With r2SCAN+rVV10, we obtain for one molybdenum atom on free-standing monolayer 1H-WS₂ with a vacancy of one tungsten and three of its sulfur neighbours (cut from the upper face) (transition state for permeation through the layer) (remark: the top is a crossing of two electronic states) an out-of-plane position relative to the sheet center plane of 0.21 Å, a Bader partial charge of molybdenum of 0.96 e, a distance of closest approach between Mo and S atoms of 2.37 Å, a distance of closest approach between Mo and W atoms of 2.67 Å and a deformation energy, E_def, of the 2D sheet of 1.35 eV.
With B2GP-PLYP-D3(BJ)//ωB97X-D3(BJ), we obtain for gaseous Ir(OAc) (name: (acetato)iridium) (remark: not checked against measurements; a ground state's spin is unsure) an adiabatic IP of 7.64 eV and an EA (vertical) of 1.29 eV.
With PBE0-D3(BJ)//ωB97X-D3(BJ), we obtain for the product complex of the gas-phase reaction Si(CH3)3(N(CH3)2) + Si(O)(OSiH3)3 → Si(CH3)3(N(CH2)(CH3)) + Si(OH)(OSiH3)3 (doublet; second reactant: a molecular model of a non-bridging oxygen, which is an Si-O radical; surface modeled: silica) (remark: not checked against measurements) an enthalpy minus the summed enthalpies of the isolated reactants, all at 298 K of -176.5 kJ/mol.
With ωB97M-V//ωB97X-D3(BJ), we obtain for the gas-phase abstraction Ir(EtCp)(chd) + CH3 → Ir(cyclo[C(CHCH3)CHCHCHCH])(chd) + CH4 (chd: 1,3-cyclohexadiene) (remark: this method missed its lab check on activation energies) a 298 K activation enthalpy for the doublet channel measured from the separated-reactant asymptote of 39.0 kJ/mol.
Calculations on wurtzite GaN with 8.33% Zn and 8.33% Ti on the cation sublattice (zero external stress, single Ga₄₀Zn₄Ti₄N₄₈ SQS cell, concerted ferroelectric switching via layered hexagonal geometry) with GGA-PBEsol (remark: not checked against measurements) yield an energy barrier to polarisation reversal, ΔEb of 353.1 meV per formula unit, a ΔE between final and initial polarization states, E_final − E_initial, with dopants kept on their original sites of 1.3 meV per formula unit and a Ps = ΔP/2 along the c axis of 131.6 μC cm⁻².
Calculations on N-site F in GaN (gallium mononitride) (q = 0, F displaced into an interstitial–vacancy-like geometry, n_def = 1 × 10²⁰ cm⁻³) with PBEsol (partly with r2SCAN force constants) + T-matrix and Boltzmann transport (remark: the same calculation in r2SCAN missed its lab check) yield an average phonon-defect scattering rate at 1 THz due to the mass difference only of 0.00024 ns⁻¹, an average phonon-defect scattering rate at 1.5 THz due to the mass difference only of 0.0012 ns⁻¹, an average phonon-defect scattering rate at 2 THz due to the mass difference only of 0.0038 ns⁻¹, an average phonon-defect scattering rate at 3 THz due to the mass difference only of 0.020 ns⁻¹, an average phonon-defect scattering rate at 4 THz due to the mass difference only of 0.084 ns⁻¹ and an average phonon-defect scattering rate at 6 THz due to the mass difference only of 0.099 ns⁻¹.
Calculations on the etch reaction 1/2 Ga2O3(s) + 3 CH3OH(g) → Ga(OCH3)3(g) + 1.5 H2O(g) of bulk Ga2O3 (space group C2/m) with HSE06-D3(BJ)//r2SCAN+rVV10 (remark: only r2SCAN+rVV10 has a lab check's verdict) yield an overall reaction energy per atom removed of 2.01 eV.
Calculations on the hydrolytic scission of the Si–N linkage of Si(NHSiH₃)₂F-NHSiH₃, a molecular model of silicon nitride, facilitated by 1,2-diaminoethane in aqueous medium (associative attack at 1 molar etchant, with 3 more water molecules included explicitly) with ωB97M-V/C-PCM//B3LYP-D4 (remark: this method missed its lab check; the change with temperature is unreliable; ωB97M-V's Si-N barriers are far below those from measured etch rates) yield a log10(k_Eyring/s⁻¹) per bond at 80 °C with 1 mol/L etchant of 4.2.
Calculations on a surface O atom (bonded to 2 Al, and to Si of the adsorbate; 0.2 Å above the adsorbate-free surface's top heavy atom) beside reacted SiH3(NiPr2) (split into C6H16NSi (on Al and O) and H (on Al)) on bare, unpassivated (0001) surface of the α polymorph of Al₂O₃ (coverage 0.73 × 10¹⁴ cm⁻²) with r2SCAN+rVV10 (remark: other products may be lower) yield a minimum bond distance r_min(O–Al) of 1.85 Å, a largest bond length d(O–Al) of 1.97 Å and an O–Si(ads) bond length of 1.68 Å.
Calculations on the gas-phase dissociative ionization e⁻ + Sn(NMe2) → Sn + NMe2⁺ + 2 e⁻ with r2SCAN-D4//ωB97X-D3(BJ) (remark: not checked against measurements; an atom's spin-orbit lowering may be too small; a ground state's spin is unsure; the ion is taken intact, though it has a lower isomer) yield a 0 K thermochemical threshold energy of 11.05 eV.
Calculations on clean InP(110) with adsorbed H₂ (0.68 intact molecules per nm²) with HSE06-D3//r2SCAN+rVV10 (remark: the same calculation in r2SCAN+rVV10 missed its lab check) yield an electronic adsorption energy ΔE_ads, exothermic negative of -0.12 eV.
With rev-vdW-DF2, we obtain for an ordered monolayer of the alcohol C18H38O (R-OH → RO* + ½ H2, R = octadecyl) on clean Ru(0001) single-crystal surface (remark: not checked against measurements; a small difference, which magnifies errors) a reaction energy per additional molecule as coverage goes from 3.97 to 4.54 nm⁻² (negative if favourable) of -1.8 eV and a reaction energy per additional molecule as coverage goes from 4.54 to 5.29 nm⁻² (negative if favourable) of -1.7 eV.
With HSE06//r2SCAN+rVV10, we obtain for one adsorbed gold atom on a dimerized Si(100)-(2×1) surface whose dimer atoms each carry a single chlorine atom (remark: the same calculation in r2SCAN+rVV10 missed its lab check on barriers; it lies within the top layers, so is no ordinary adatom) an Ea for hopping along the fast-diffusion direction of 0.080 eV.
With HSE, we obtain for B on Si's site next to interstitial Cu in alpha-quartz SiO2 (space group P3221) (charge -1, spin 1/2, about C2 symmetry, nucleus: O with 2 Si at 1.61 to 1.62 Å, 4.61 Å from the atom with the most spin, mean of 2 alike) (remark: this charge is never the stable one) a ¹⁷O principal hyperfine coupling constant (smallest in magnitude) of -3.27 MHz, an oxygen-17 hyperfine interaction tensor eigenvalue with the middle absolute value of -3.36 MHz, a principal component of A(¹⁷O) with the largest absolute value of -6.83 MHz and a core-polarisation term of the isotropic ¹⁷O HFCC of 0.78 MHz.
Calculations on gaseous IrCp(N2) (name: (cyclopentadienyl)(dinitrogen)iridium) with B2GP-PLYP-D3(BJ)//ωB97X-D3(BJ) (remark: not checked against measurements) yield an IP_vert of 6.77 eV, an adiabatic IP of 6.62 eV, an EA (vertical) of 1.22 eV, an adiabatic electron affinity (EA_a) of 1.54 eV and an anion VDE of 1.65 eV.
Calculations on B1 MgO with 4 substitutional Sr on the Mg sublattice per 16-formula-unit supercell (one fully relaxed SQS supercell, Cm symmetry, apc ≤ bpc ≤ cpc) with LDA (remark: the same calculation in r2SCAN+rVV10 missed its lab check; the cell is polar, so this may be a frozen ferroelectric's response) yield an a-axis soft-mode frequency of 28 cm-1, a frequency of the b-polarised soft phonon of 28 cm-1, a soft-mode frequency (E ∥ c) of 97 cm-1, a Δε_soft/ε_ion along a of 0.82, a Δε_soft/ε_ion along b of 0.82 and a soft-mode fraction of the ionic dielectric constant along c of 0.34.
Calculations on an O atom (bonded to 3 In and 1 Zn; 3.38 Å from the defect) at an O vacancy holding one H (charge +1; as H on metal; the missing O was bonded to 1 In, 1 Ga and 1 Zn; nearest metals Zn at 1.8 Å, Ga at 2.2 Å, In at 2.2 Å, Ga at 3.2 Å and Zn at 3.7 Å) in low-density amorphous InGaZnO₄ (4.75 g/cm³) with r²SCAN (remark: such values missed their lab check; a learned potential made the glass) yield an electric quadrupole coupling constant C_Q of the O-17 nucleus of 2.32 MHz and an asymmetry ηQ of the quadrupole coupling tensor of 0.67.
With r2SCAN+rVV10 on r2SCAN geometries, we obtain for an extra Li atom in amorphous sp²-bonded BN (midgap Fermi level) (remark: not checked against measurements; the glass is a bond-switching model) a q of the most stable charge state of 1 e.
Calculations on an unsupported 6-cation-layer (010) slab cleaved from ferroelectric o-ZrO₂ (Pca21) (polar axis: c, adsorbed HF: 1 per face, cell area: 27 Å²) with one-shot HSE06 on r2SCAN+rVV10 orbitals and geometries (remark: not checked against measurements; sensitive to the arrangement of H; the k-mesh can miss a band edge) yield an ionization energy averaged over both surfaces of 8.95 eV, an electron affinity χ (two-surface average) of 3.29 eV and a theoretical VBM–CBM gap (counting any surface states) of 5.66 eV.
With rev-vdW-DF2 on r2SCAN+rVV10 geometries, we obtain for one H2O molecule in phosphosilicate glass with one P to eight Si (modelled as Si32P4O74) (at one cell's lowest site, centred 1.96 Å from the nearest atom of the undisturbed glass, closest contact H to O 1.63 Å) (remark: not checked against measurements; the glass is a bond-switching model) a ΔE_sol (free gas → dissolved state, negative if exothermic) of -0.50 eV.
Calculations on an O atom (bonded to 2 In and 1 Ga; 2.69 Å from the defect) at an O vacancy holding two H (charge 0; as two H on metals; the missing O was bonded to 2 In and 2 Ga; nearest metals Ga at 2.1 Å, In at 2.1 Å, Ga at 2.2 Å, In at 2.5 Å and Ga at 3.3 Å) in amorphous In-Ga oxide (In:Ga = 3:1) with r²SCAN (remark: such values missed their lab check; a learned potential made the glass) yield an electric quadrupole coupling constant C_Q of the O-17 nucleus of 4.22 MHz and an asymmetry ηQ of the quadrupole coupling tensor of 0.28.
With LDA, we obtain for La-doped wurtzite AlN with La on 8.33% of cation sites ((0001) layer biaxially strained by +1%, one quasi-random Al₄₄La₄N₄₈ structure, one polar domain) (remark: the same calculation in r2SCAN+rVV10 missed its lab check) a d33,f (clamped film, out-of-plane) of 6.25 pm/V.
With LAK on r2SCAN geometries, we obtain for an O atom (bonded to 2 In, 1 Ga and 1 Zn; 2.85 Å from the defect) at interstitial H (charge -1; as H on metal; nearest metals Zn at 1.7 Å, In at 2.0 Å, In at 2.6 Å, Zn at 3.0 Å and Ga at 3.1 Å) in amorphous 5:1:6 indium-gallium-zinc oxide (remark: such values missed their lab check; a learned potential made the glass; usually not the lowest form at this charge) an electric quadrupole coupling constant C_Q of the O-17 nucleus of -2.53 MHz.
With ωB97M-V//ωB97X-D3(BJ), we obtain for dissociative electron ionisation of an isolated ZrCl₂(OH) molecule giving neutral ZrCl(OH), Cl⁺ and 2 outgoing electrons (remark: not checked against measurements; a ground state's spin is unsure) a 0 K thermochemical threshold energy of 18.38 eV.
Calculations on the band of the As-S stretch of S bonded to As and two Ga (mixed with the symmetric Ga-S stretch of S bonded to As and two Ga; one mode per cell) on GaAs(100)-(2×2), ending in As-S pairs (slab model with a cell area of 1.3 nm²) with r2SCAN+rVV10 yield a harmonic wavenumber of 301 cm-1.
With PBEsol (partly with r2SCAN force constants) + T-matrix and Boltzmann transport, we obtain for C-site Al in 4H-carborundum (4H polytype, C(h) site, q = -1, no phonon-carrier scattering, defect concentration 1×10²⁰ cm⁻³) (remark: the same calculation in r2SCAN missed its lab check on dopants that give free carriers; the defect's scattering is probably a little low; from a small supercell, whose images affect the defect strongly) a lattice thermal conductivity perpendicular to the c axis at 300 K of 189 W/(m K) and a lattice contribution to the thermal conductivity in the c direction at 300 K of 174 W/(m K).
Calculations on the reaction Hf(NMe2)4 → C8H23HfN4* + H* (by C-H scission; Hf(NMe2)4 = tetrakis(dimethylamido)hafnium) at a full inhibitor layer of (dimethylamino)trimethylsilane (bound by SiMe3(NMe2) → SiC3H9* + C2H6N*; 1.3 per nm²) on bare C54-TiSi2(001) (1.57 nm² cell) with optB88-vdW//r2SCAN+rVV10 (remark: not checked against measurements; the slab has a lower form) yield an apparent activation energy relative to the separated reactants of 0.17 eV, an activation barrier from the adsorbed state of 1.09 eV, a ΔETS = ETS(with inhibitor) − ETS(without inhibitor), best site on each surface of 2.47 eV and a reaction energy to the adsorbed products, relative to the separated reactants of -0.24 eV.
With PBEsol + Landauer transport, we obtain for substitutional Mn on Al sites at the θ-CuAl₂ (112)[11̄0] symmetric tilt boundary (1.21 solutes per nm² of boundary) (remark: the same calculation in r2SCAN missed its lab check on pure metals' clean boundaries; may include another fault beside the boundary; a lower structure may exist; what a magnetic solute adds depends strongly on the functional; may not be converged) a RA_doped − RA_clean of 0.105 fΩ m², a specific resistance (resistance × area) of 0.621 fΩ m², a 1 − T̄ (T̄ = mean electron transmission probability) of 38.9 % and a ballistic Landauer conductance per unit area of 0.6273 ×10¹⁵ S/m².
With optB88-vdW//rev-vdW-DF2, we obtain for the reaction Si2H6* → SiH3SiH2* + H* on Mo(110) precovered with 2.7 N(CH3)2 per nm² (1.12 nm² cell) (remark: the same calculation in rev-vdW-DF2 missed its lab check on clean surfaces' barriers; no saddle was found on the path; a reactant or product has no intact minimum; further bonds break past the saddle) a maximum energy along the proposed reaction path, relative to the gas-phase reactant of -0.33 eV.
Calculations on one F atom on free-standing monolayer h-BN with a four-atom hole (one N and its three neighbours) whose 6 rim atoms are replaced by O with r2SCAN+rVV10 (remark: barely checked against measurements) yield an E_ads at the preferred site (vs. isolated atom, > 0 if bound) of 1.83 eV, an energy relative to ½ F2 (at its deepest site) of -0.98 eV and an energy relative to an adatom on the pristine sheet (at its deepest site) of -0.20 eV.
Calculations on a Mo atom (bonded to 6 F) of intact adsorbed MoF6 on uncovered (0001) face of cobalt (coverage 1.19 × 10¹⁴ cm⁻²) with RPBE ΔSCF on r2SCAN+rVV10 geometries (remark: its lab check passed, but had no case like this; its calibration, in a metal, may not carry over; at best metastable, as a reacted form is lower; about the mean of a spin-split line; less sure for a transition metal in a compound) yield a Mo 3d5/2 binding energy (referenced to the Fermi level, calibrated to one measured line) of 229.99 eV.
With HSE06 on r2SCAN geometries, we obtain for a Zn atom (bonded to 4 O; to 5 O without the defect; 3.74 Å from the defect) at an O vacancy holding one H (charge +1; as H on metal; the missing O was bonded to 3 Ga; nearest metals Ga at 1.8 Å, Ga at 2.3 Å, Ga at 2.8 Å, Ga at 3.0 Å and Ga at 3.1 Å) in amorphous In-Ga-Zn oxide (In:Ga:Zn = 1:4:1) (remark: such values missed their lab check; a learned potential made the glass) a zinc-67 quadrupolar coupling C_Q of -8.3 MHz.